Simulation summary

## orthorhombic As2S5 (arsenic pentasulfide) [Fdd2]
r²SCAN results
magnetic moment per atom: 0.00 μB/atom

## β-Ir2NdSi2
r²SCAN results
remark: 4f moments left out
magnetic moment per atom: 0.00 μB/atom